| formula | system | method | remark | ¹¹⁵In NQCC (C_Q) [MHz] |
|---|---|---|---|---|
| underdense amorphous InGaZnO4 of density 5.24 g/cm³ | In atom (bonded to 5 O; 2.31 Å from the defect) at an O vacancy holding one H (charge -1; as H on metal; the missing O was bonded to 1 In, 1 Ga and 1 Zn; nearest metals Ga at 1.8 Å, Zn at 2.1 Å, In at 2.3 Å, Zn at 2.9 Å and Zn at 3.2 Å) | LAK on r2SCAN geometries | such values missed their lab check, which had only other elements; a learned potential made the glass; it may ionize in a larger cell; metals trap two of the electrons, and in HSE06 such forms are almost never as stable as charge +1 | 103 |
| In-Ga-Zn oxide (amorphous, 5:1:6 metal atomic ratio) | In atom (bonded to 5 O at 2.06 to 2.22 Å), non-defective cell, melt-quench realization 3 | HSE06 on r2SCAN geometries | such values missed their lab check, which had only other elements; a learned potential made the glass | 123 |